{"compound": "the aqueous equilibrium [Fe(C4H5O6)(H2O)4]²⁺ ⇌ [Fe(C4H4O6)(H2O)4]⁺ + H⁺", "system": "ligand, in any protonation state: L-tartrate", "method": "LC-ωPBE-D3(BJ)/SMD//B3LYP-D4 with no outer waters and a literature proton hydration energy", "remark": "the same calculation in ωB97M-V/SMD missed its lab check; the method's mean absolute error on like measurements is 4.1 log units", "pK_a at 25 °C": -4.9}
{"compound": "protolytic equilibrium [SnCl2(OH)2(H2O)2] ⇌ [SnCl2(OH)3(H2O)]⁻ + H⁺ in aqueous medium", "method": "LC-ωPBE-D3(BJ)/SMD//B3LYP-D4 with no outer waters and a literature proton hydration energy", "remark": "the same calculation in ωB97M-V/SMD missed its lab check; the method's mean absolute error on like measurements is 4.1 log units", "pK_a at 25 °C": 3.0}
{"compound": "[Rh(H2O)6]³⁺(aq) ⇌ [Rh(OH)(H2O)5]²⁺(aq) + H⁺(aq)", "method": "ωB97M-V/SMD//B3LYP-D4 with 12 explicit outer waters", "remark": "this method missed its lab check; the method's mean absolute error on like measurements is 1.6 log units", "pK_a at 25 °C": 0.8, "standard Gibbs free energy of reaction at 25 °C [kJ mol⁻¹]": 4.7}
{"compound": "the aqueous equilibrium [TaF(OH)4(H2O)] ⇌ [TaF(OH)5]⁻ + H⁺", "method": "LC-ωPBE-D3(BJ)/SMD//B3LYP-D4 with no outer waters and a literature proton hydration energy", "remark": "the same calculation in ωB97M-V/SMD missed its lab check; the method's mean absolute error on like measurements is 4.1 log units", "pK_a at 25 °C": 6.2}
{"compound": "protolytic equilibrium [Ni(C2H6O7P2)(H2O)4] ⇌ [Ni(C2H5O7P2)(H2O)4]⁻ + H⁺ in aqueous medium", "system": "ligand, in any protonation state: 1-hydroxyethane-1,1-diphosphonate", "method": "r²SCAN-D4/SMD//B3LYP-D4 with 12 explicit outer waters", "remark": "the same calculation in ωB97M-V/SMD missed its lab check; the method's mean absolute error on like measurements is 2.6 log units", "pK_a at 25 °C": 3.4}
{"compound": "loss of H⁺ from [MnO3(OH)]⁻ to give [MnO4]²⁻ in aqueous solution", "method": "PBE0-D3(BJ)/SMD//B3LYP-D4 with 12 explicit outer waters", "remark": "the same calculation in ωB97M-V/SMD missed its lab check; the method's mean absolute error on like measurements is 2.2 log units; a relaxation didn't converge", "pK_a at 25 °C": 5.8}
{"compound": "aqueous equilibrium [Cu(C6H5O7)(H2O)3]⁻ ⇌ [Cu(C6H5O7)(OH)(H2O)]²⁻ + H2O + H⁺", "system": "ligand, in any protonation state: citrate", "method": "PBE0-D3(BJ)/SMD//B3LYP-D4 with 12 explicit outer waters", "remark": "the same calculation in ωB97M-V/SMD missed its lab check; the method's mean absolute error on like measurements is 2.2 log units", "pK_a at 25 °C": 9.4}
{"compound": "loss of H⁺ from [TeF6(OH)]⁻ to give [TeOF6]²⁻ in aqueous solution", "method": "DLPNO-CCSD(T)/CBS//B3LYP-D4 plus ωB97M-V/SMD solvation with no outer waters and a literature proton hydration energy", "remark": "the same calculation in ωB97M-V/SMD missed its lab check; the method's mean absolute error on like measurements is 4.4 log units", "pK_a at 25 °C": 3.8}
{"compound": "aqueous equilibrium [CoCl5(H2O)]²⁻ ⇌ [CoCl5(OH)]³⁻ + H⁺", "method": "PBE0-D3(BJ)/SMD//B3LYP-D4 with 12 explicit outer waters", "remark": "the same calculation in ωB97M-V/SMD missed its lab check; the method's mean absolute error on like measurements is 2.2 log units; a species may have a lower form; a closed shell was kept, though an open one is lower; a species often fell apart among outer waters", "pK_a at 25 °C": 7.4}
{"compound": "reaction [Al(OH)3(H2O)2](aq) ⇌ [Al(OH)4]⁻(aq) + H2O + H⁺(aq)", "method": "PBE0-D3(BJ)/SMD//B3LYP-D4 with 12 explicit outer waters", "remark": "the same calculation in ωB97M-V/SMD missed its lab check; the method's mean absolute error on like measurements is 2.2 log units", "pK_a at 25 °C": 3.3}
{"compound": "equilibrium C6H5O2⁻(aq) ⇌ C6H4O2²⁻(aq) + H⁺(aq)", "system": "ligand, in any protonation state: catecholate", "method": "ωB97M-V/C-PCM//B3LYP-D4 with no outer waters and a literature proton hydration energy", "remark": "the same calculation in ωB97M-V/SMD missed its lab check", "pK_a at 25 °C": 28.1}
{"compound": "reaction [Y(OH)3(H2O)4](aq) ⇌ [Y(OH)4(H2O)2]⁻(aq) + H2O + H⁺(aq)", "method": "ωB97M-V/SMD//B3LYP-D4 with 12 explicit outer waters plus a DLPNO-CCSD(T) correction found without them", "remark": "the same calculation in ωB97M-V/SMD missed its lab check; the method's mean absolute error on like measurements is 1.9 log units", "pK_a at 25 °C": 12.1}
{"compound": "[Ru(C3H4N2)(H2O)5]³⁺(aq) ⇌ [Ru(C3H4N2)(OH)(H2O)4]²⁺(aq) + H⁺(aq)", "system": "ligand, in any protonation state: pyrazole", "method": "ωB97M-V/SMD//B3LYP-D4 with 12 explicit outer waters", "remark": "this method missed its lab check; the method's mean absolute error on like measurements is 1.6 log units", "pK_a at 25 °C": 1.8, "standard Gibbs free energy of reaction at 25 °C [kJ mol⁻¹]": 10.1}
{"compound": "protolytic equilibrium [Cu(C2H3O2)(H2O)] ⇌ [Cu(C2H3O2)(OH)]⁻ + H⁺ in aqueous medium", "system": "ligand, in any protonation state: acetate", "method": "ωB97M-V/SMD//B3LYP-D4 with no outer waters and a literature proton hydration energy", "remark": "this method missed its lab check; the method's mean absolute error on like measurements is 4.1 log units", "pK_a at 25 °C": 7.8, "standard Gibbs free energy of reaction at 25 °C [kJ mol⁻¹]": 44.4}
{"compound": "the aqueous equilibrium [Rh(OH)3(H2O)3] ⇌ [Rh(OH)4(H2O)2]⁻ + H⁺", "method": "ωB97M-V/C-PCM//B3LYP-D4 with no outer waters and a literature proton hydration energy", "remark": "the same calculation in ωB97M-V/SMD missed its lab check", "pK_a at 25 °C": 12.3}
{"compound": "aqueous ionization of [Cu(C2H3N3)(H2O)2]⁺ to [Cu(C2H3N3)(OH)] and H⁺ accompanied by H2O loss", "system": "ligand, in any protonation state: 1,2,4-triazole", "method": "r²SCAN-D4/SMD//B3LYP-D4 with 12 explicit outer waters", "remark": "the same calculation in ωB97M-V/SMD missed its lab check; the method's mean absolute error on like measurements is 2.6 log units; a structure keeps a stray imaginary mode", "pK_a at 25 °C": 5.3}
{"compound": "aqueous equilibrium [MoO2(C2O4)(OH)(H2O)]⁻ ⇌ [MoO3(C2O4)]²⁻ + H2O + H⁺", "system": "ligand, in any protonation state: oxalate", "method": "r²SCAN-D4/SMD//B3LYP-D4 with no outer waters and a literature proton hydration energy", "remark": "the same calculation in ωB97M-V/SMD missed its lab check; the method's mean absolute error on like measurements is 4.0 log units", "pK_a at 25 °C": 4.3}
{"compound": "aqueous equilibrium [VOF3(OH)(H2O)]⁻ ⇌ [VO2F3]²⁻ + H2O + H⁺", "method": "ωB97M-V/SMD//B3LYP-D4 with no outer waters and a literature proton hydration energy", "remark": "this method missed its lab check; the method's mean absolute error on like measurements is 4.1 log units", "pK_a at 25 °C": 4.0, "standard Gibbs free energy of reaction at 25 °C [kJ mol⁻¹]": 22.7}
{"compound": "formation of neutral [Ni(HPO4)(H2O)5] and H⁺ from the [Ni(H2PO4)(H2O)5]⁺ cation in water", "system": "ligand, in any protonation state: phosphate", "method": "ωB97M-V/SMD//B3LYP-D4 with 12 explicit outer waters", "remark": "this method missed its lab check; the method's mean absolute error on like measurements is 1.6 log units", "pK_a at 25 °C": 3.1, "standard Gibbs free energy of reaction at 25 °C [kJ mol⁻¹]": 17.7}
{"compound": "dissociation of aqueous [RuF(OH)(H2O)4]²⁺ into [RuF(OH)2(H2O)3]⁺ and H⁺", "method": "r²SCAN-D4/SMD//B3LYP-D4 with no outer waters and a literature proton hydration energy", "remark": "the same calculation in ωB97M-V/SMD missed its lab check; the method's mean absolute error on like measurements is 4.0 log units", "pK_a at 25 °C": -8.8}
{"compound": "aqueous equilibrium [LaF4(H2O)3]⁻ ⇌ [LaF4(OH)]²⁻ + 2 H2O + H⁺", "method": "PBE0-D3(BJ)/SMD//B3LYP-D4 with no outer waters and a literature proton hydration energy", "remark": "the same calculation in ωB97M-V/SMD missed its lab check; the method's mean absolute error on like measurements is 4.1 log units", "pK_a at 25 °C": 16.1}
{"compound": "formation of neutral [Ru(OH)4(H2O)2] and H⁺ from the [Ru(OH)3(H2O)3]⁺ cation in water", "method": "ωB97M-V/SMD//B3LYP-D4 with 12 explicit outer waters", "remark": "this method missed its lab check; the method's mean absolute error on like measurements is 1.6 log units", "pK_a at 25 °C": 2.7, "standard Gibbs free energy of reaction at 25 °C [kJ mol⁻¹]": 15.3}
{"compound": "protolytic equilibrium [NbO(O2)(OH)(H2O)3] ⇌ [NbO(O2)(OH)2(H2O)2]⁻ + H⁺ in aqueous medium", "system": "ligand, in any protonation state: peroxide", "method": "LC-ωPBE-D3(BJ)/SMD//B3LYP-D4 with no outer waters and a literature proton hydration energy", "remark": "the same calculation in ωB97M-V/SMD missed its lab check; the method's mean absolute error on like measurements is 4.1 log units", "pK_a at 25 °C": 6.1}
{"compound": "reaction [TiF(OH)3(H2O)2](aq) ⇌ [TiF(OH)4]⁻(aq) + H2O + H⁺(aq)", "method": "DLPNO-CCSD(T)/CBS//B3LYP-D4 plus ωB97M-V/SMD solvation with no outer waters and a literature proton hydration energy", "remark": "the same calculation in ωB97M-V/SMD missed its lab check; the method's mean absolute error on like measurements is 4.4 log units", "pK_a at 25 °C": 6.3}